compound; system; functional; remark; result
organosilicate glass (SiCOH) with 25% of its bridges as Si-CH2-Si (Si32C16O48H32 model); one Ne atom, at one cell's bottleneck, in a ring of 8 Si, 2 C and 6 O atoms, centred 2.15 Å from the nearest atom of the undisturbed glass, closest contact Ne to H 2.24 Å; transition-state theory on r2SCAN+rVV10; "not checked against measurements; the glass is a bond-switching model; uncertain by an order of magnitude or more; a real film may be far more permeable"; "log10 of the permeability in mol/(m s Pa) (that cell's, dilute gas, 25 °C) -19.2; log10 of the permeability in mol/(m s Pa) (that cell's, dilute gas, 200 °C) -17.2; log10 of the permeability in mol/(m s Pa) (that cell's, dilute gas, 400 °C) -16.2"
a-HfSiO4; one H2 molecule, at one cell's bottleneck, in a ring of 3 Hf, 2 Si and 5 O atoms, centred 2.06 Å from the nearest atom of the undisturbed glass, closest contact H to O 2.22 Å; transition-state theory on r2SCAN+rVV10; "not checked against measurements; a learned potential made the glass; the top is approximate, as no saddle converged; uncertain by an order of magnitude or more; a real film may be far more permeable"; "log10 of the permeability in mol/(m s Pa) (that cell's, dilute gas, 25 °C) -24.4; log10 of the permeability in mol/(m s Pa) (that cell's, dilute gas, 200 °C) -20.3; log10 of the permeability in mol/(m s Pa) (that cell's, dilute gas, 400 °C) -18.2; log10 of the permeability in mol/(m s Pa) (that cell's, dilute gas, 900 °C) -16.1"
a-SiO2; one He atom, at one cell's bottleneck, in a ring of 6 Si and 6 O atoms, centred 2.31 Å from the nearest atom of the undisturbed glass, closest contact He to O 2.47 Å; transition-state theory on r2SCAN+rVV10; "not checked against measurements; a learned potential made the glass; uncertain by an order of magnitude or more"; "log10 of the permeability in mol/(m s Pa) (that cell's, dilute gas, 25 °C) -16.0; log10 of the permeability in mol/(m s Pa) (that cell's, dilute gas, 200 °C) -15.0; log10 of the permeability in mol/(m s Pa) (that cell's, dilute gas, 400 °C) -14.4; log10 of the permeability in mol/(m s Pa) (that cell's, dilute gas, 900 °C) -13.8"
a-TiO2; one H2O molecule; transition-state theory on rev-vdW-DF2 on r2SCAN+rVV10 geometries; "not checked against measurements; a learned potential made the glass; may hold only below about 10^1 Pa; for the intact gas, which may also react with the glass; uncertain by an order of magnitude or more; a real film may be far more permeable; in some cells the gas reacts beyond the saddle, or a lower path may be missing, or the gas only turns or shifts at the saddle"; log10 of the permeability in mol/(m s Pa) (dilute gas, 25 °C, median over 5 cells) -44.0
amorphous phosphosilicate with a 1:8 phosphorus-to-silicon atom ratio (represented by Si32P4O74); one HCl molecule, at one cell's bottleneck, in a ring of 8 Si, 2 P and 10 O atoms, centred 2.03 Å from the nearest atom of the undisturbed glass, closest contact H to O 1.36 Å; transition-state theory on r2SCAN+rVV10; "not checked against measurements; the glass is a bond-switching model; may hold only below about 10^5 Pa; for the intact gas, which may also react with the glass; uncertain by an order of magnitude or more; a real film may be far more permeable"; log10 of the permeability in mol/(m s Pa) (that cell's, dilute gas, 25 °C) -25.5
amorphous SiBCN with 8% H (modelled as Si28B24N54C8H10); one CH4 molecule; transition-state theory on r2SCAN+rVV10; "not checked against measurements; the glass is a bond-switching model; may hold only below about 10^5 Pa; for the intact gas, which may also react with the glass; uncertain by an order of magnitude or more; a real film may be far more permeable"; log10 of the permeability in mol/(m s Pa) (dilute gas, 25 °C, median over 5 cells) -50.8
amorphous Si28B6P4O75 (BPSG, 3 B : 2 P : 14 Si); one N2 molecule, at one cell's bottleneck, in a ring of 5 Si, 2 B and 7 O atoms, centred 1.97 Å from the nearest atom of the undisturbed glass, closest contact N to B 2.59 Å; transition-state theory on r2SCAN+rVV10; "not checked against measurements; the glass is a bond-switching model; uncertain by an order of magnitude or more; a real film may be far more permeable"; "log10 of the permeability in mol/(m s Pa) (that cell's, dilute gas, 25 °C) -32.5; log10 of the permeability in mol/(m s Pa) (that cell's, dilute gas, 200 °C) -25.9; log10 of the permeability in mol/(m s Pa) (that cell's, dilute gas, 400 °C) -22.6; log10 of the permeability in mol/(m s Pa) (that cell's, dilute gas, 900 °C) -19.0"
H-free amorphous silicon oxycarbide with 9 at.% C (Si42C10O64 model); one CO2 molecule, at one cell's bottleneck, in a ring of 9 Si and 9 O atoms, centred 2.43 Å from the nearest atom of the undisturbed glass, closest contact C to O 2.52 Å; transition-state theory on r2SCAN+rVV10; "not checked against measurements; the glass is a bond-switching model; for the intact gas, which may also react with the glass; uncertain by an order of magnitude or more; a real film may be far more permeable"; "log10 of the permeability in mol/(m s Pa) (that cell's, dilute gas, 200 °C) -17.6; log10 of the permeability in mol/(m s Pa) (that cell's, dilute gas, 400 °C) -16.9; log10 of the permeability in mol/(m s Pa) (that cell's, dilute gas, 900 °C) -16.1"
hydrogenated amorphous carbon (a-C:H) with 36% H (modelled as C96H54); one triplet O2 molecule; transition-state theory on PBE0-D3(BJ) on r2SCAN+rVV10 geometries; "not checked against measurements; the glass is a bond-switching model; the search can miss sites where the gas takes an electron or reacts; may hold only below about 10^5 Pa; uncertain by an order of magnitude or more; a real film may be far more permeable; in some cells a lower path may be missing, or another electronic state may be lower, or the top is approximate, as no saddle converged"; log10 of the permeability in mol/(m s Pa) (dilute gas, 25 °C, median over 5 cells) -42.0
a-SiOCN containing 11 at.% H (Si40O40N18C10H14 cell); one NH3 molecule, at one cell's bottleneck, in a ring of 7 Si, 2 N and 5 O atoms, centred 1.31 Å from the nearest atom of the undisturbed glass, closest contact H to O 1.53 Å; transition-state theory on r2SCAN+rVV10; "not checked against measurements; the glass is a bond-switching model; uncertain by an order of magnitude or more; a real film may be far more permeable"; "log10 of the permeability in mol/(m s Pa) (that cell's, dilute gas, 200 °C) -28.3; log10 of the permeability in mol/(m s Pa) (that cell's, dilute gas, 400 °C) -24.7"
a-Si4O5N2; one NH3 molecule; transition-state theory on rev-vdW-DF2 on r2SCAN+rVV10 geometries; "not checked against measurements; a learned potential made the glass; may hold only below about 10^-3 Pa; uncertain by an order of magnitude or more; a real film may be far more permeable; in some cells a lower path may be missing, or one of the path's saddles is unconfirmed, so the barrier may be too low"; log10 of the permeability in mol/(m s Pa) (dilute gas, 25 °C, median over 5 cells) -33.9
organosilicate glass (SiCOH) with CH3/Si = 2/3 (Si27C18O45H54 model); one Ar atom; transition-state theory on PBE0-D3(BJ) on r2SCAN+rVV10 geometries; "not checked against measurements; the glass is a bond-switching model; uncertain by an order of magnitude or more; a real film may be far more permeable; in some cells what the saddle joins is unconfirmed, or the top is approximate, as no saddle converged"; "log10 of the permeability in mol/(m s Pa) (dilute gas, 25 °C, median over 5 cells) -17.1; log10 of the permeability in mol/(m s Pa) (dilute gas, 200 °C, median over 5 cells) -15.8; log10 of the permeability in mol/(m s Pa) (dilute gas, 400 °C, median over 5 cells) -15.1"
hydrogenated amorphous silicon carbide (SiC:H) with 42% H (modelled as Si40C44H60); one CO molecule, at one cell's bottleneck, in a ring of 12 Si and 12 C atoms, centred 1.31 Å from the nearest atom of the undisturbed glass, closest contact C to H 2.06 Å; transition-state theory on r2SCAN+rVV10; "not checked against measurements; the glass is a bond-switching model; for the intact gas, which may also react with the glass; uncertain by an order of magnitude or more; a real film may be far more permeable"; "log10 of the permeability in mol/(m s Pa) (that cell's, dilute gas, 25 °C) -48.5; log10 of the permeability in mol/(m s Pa) (that cell's, dilute gas, 200 °C) -36.4; log10 of the permeability in mol/(m s Pa) (that cell's, dilute gas, 400 °C) -30.2"
hydrogenated amorphous silicon carbonitride (a-SiCN:H, 39 at.% H, Si36N22C28H54 cell); one CO2 molecule, at one cell's bottleneck, centred 2.18 Å from the nearest atom of the undisturbed glass, closest contact O to H 2.37 Å; transition-state theory on r2SCAN+rVV10; "not checked against measurements; the glass is a bond-switching model; may hold only below about 10^4 Pa; for the intact gas, which may also react with the glass; the top is approximate, as no saddle converged; uncertain by an order of magnitude or more; a real film may be far more permeable"; log10 of the permeability in mol/(m s Pa) (that cell's, dilute gas, 25 °C) -13.9
fluorosilicate glass (SiOF) with 7% F (modelled as Si36F8O68); one Cl2 molecule, at one cell's bottleneck, in a ring of 11 Si and 11 O atoms, centred 2.14 Å from the nearest atom of the undisturbed glass, closest contact Cl to O 2.73 Å; transition-state theory on r2SCAN+rVV10; "not checked against measurements; the glass is a bond-switching model; may hold only below about 10^4 Pa; uncertain by an order of magnitude or more; a real film may be far more permeable"; log10 of the permeability in mol/(m s Pa) (that cell's, dilute gas, 25 °C) -40.2
hydrogenated amorphous silicon carbonitride (a-SiCN:H, 21 at.% H, Si46N32C26H28 cell); one Ar atom; transition-state theory on r2SCAN on r2SCAN+rVV10 geometries; "not checked against measurements; the glass is a bond-switching model; uncertain by an order of magnitude or more; a real film may be far more permeable"; "log10 of the permeability in mol/(m s Pa) (dilute gas, 25 °C, median over 5 cells) -63.8; log10 of the permeability in mol/(m s Pa) (dilute gas, 200 °C, median over 5 cells) -45.5; log10 of the permeability in mol/(m s Pa) (dilute gas, 400 °C, median over 5 cells) -36.2"
OSG (SiCOH) with one methyl group per Si atom (modeled as Si22C22O33H66); one H2 molecule; transition-state theory on r2SCAN on r2SCAN+rVV10 geometries; "not checked against measurements; the glass is a bond-switching model; uncertain by an order of magnitude or more; a real film may be far more permeable"; "log10 of the permeability in mol/(m s Pa) (dilute gas, 25 °C, median over 5 cells) -17.2; log10 of the permeability in mol/(m s Pa) (dilute gas, 200 °C, median over 5 cells) -15.4; log10 of the permeability in mol/(m s Pa) (dilute gas, 400 °C, median over 5 cells) -14.5"
low-k organosilicate glass (SiCOH) with a 1:3 CH3:Si ratio (Si30C10O55H30 supercell); one H2O molecule, at one cell's bottleneck, centred 1.86 Å from the nearest atom of the undisturbed glass, closest contact H to O 1.91 Å; transition-state theory on r2SCAN+rVV10; "not checked against measurements; the glass is a bond-switching model; may hold only below about 10^4 Pa; uncertain by an order of magnitude or more; a real film may be far more permeable"; log10 of the permeability in mol/(m s Pa) (that cell's, dilute gas, 25 °C) -12.1
a-Zr2Al2O7; one He atom, at one cell's bottleneck, in a ring of 2 Al, 2 Zr and 4 O atoms, centred 1.34 Å from the nearest atom of the undisturbed glass, closest contact He to Al 1.83 Å; transition-state theory on r2SCAN+rVV10; "not checked against measurements; a learned potential made the glass; bonds of the glass change; uncertain by an order of magnitude or more; a real film may be far more permeable"; "log10 of the permeability in mol/(m s Pa) (that cell's, dilute gas, 25 °C) -46.3; log10 of the permeability in mol/(m s Pa) (that cell's, dilute gas, 200 °C) -34.2; log10 of the permeability in mol/(m s Pa) (that cell's, dilute gas, 400 °C) -28.1"
a-SiO2 with OH:Si = 1:6 (Si36O75H6 cell); one HF molecule, at one cell's bottleneck, in a ring of 13 Si and 13 O atoms, centred 2.08 Å from the nearest atom of the undisturbed glass, closest contact H to O 1.59 Å; transition-state theory on r2SCAN+rVV10; "not checked against measurements; the glass is a bond-switching model; uncertain by an order of magnitude or more; a real film may be far more permeable"; "log10 of the permeability in mol/(m s Pa) (that cell's, dilute gas, 200 °C) -15.3; log10 of the permeability in mol/(m s Pa) (that cell's, dilute gas, 400 °C) -15.3"
hydrogenated amorphous silicon nitride (a-SiN:H, 20 at.% H, Si44N62H26 supercell); one He atom, at one cell's bottleneck, in a ring of 8 Si and 8 N atoms, centred 1.79 Å from the nearest atom of the undisturbed glass, closest contact He to H 1.99 Å; transition-state theory on r2SCAN+rVV10; "not checked against measurements; the glass is a bond-switching model; uncertain by an order of magnitude or more; a real film may be far more permeable"; "log10 of the permeability in mol/(m s Pa) (that cell's, dilute gas, 25 °C) -25.7; log10 of the permeability in mol/(m s Pa) (that cell's, dilute gas, 200 °C) -21.1; log10 of the permeability in mol/(m s Pa) (that cell's, dilute gas, 400 °C) -18.8"
amorphous Si2N2O; one N2 molecule, at one cell's bottleneck, in a ring of 6 Si, 5 N and 1 O atoms, centred 1.88 Å from the nearest atom of the undisturbed glass, closest contact N to O 2.18 Å; transition-state theory on r2SCAN+rVV10; "not checked against measurements; a learned potential made the glass; for the intact gas, which may also react with the glass; uncertain by an order of magnitude or more; a real film may be far more permeable"; "log10 of the permeability in mol/(m s Pa) (that cell's, dilute gas, 25 °C) -71.2; log10 of the permeability in mol/(m s Pa) (that cell's, dilute gas, 200 °C) -50.7; log10 of the permeability in mol/(m s Pa) (that cell's, dilute gas, 400 °C) -40.3; log10 of the permeability in mol/(m s Pa) (that cell's, dilute gas, 900 °C) -29.6"
amorphous Ta2O5; one H2O molecule; transition-state theory on rev-vdW-DF2 on r2SCAN+rVV10 geometries; "not checked against measurements; a learned potential made the glass; for the intact gas, which may also react with the glass; uncertain by an order of magnitude or more; a real film may be far more permeable; in some cells a lower path may be missing, or the top is approximate, as no saddle converged, or the gas reacts beyond the saddle, or one of the path's saddles is unconfirmed, so the barrier may be too low"; "log10 of the permeability in mol/(m s Pa) (dilute gas, 200 °C, median over 5 cells) -28.9; log10 of the permeability in mol/(m s Pa) (dilute gas, 400 °C, median over 5 cells) -24.9"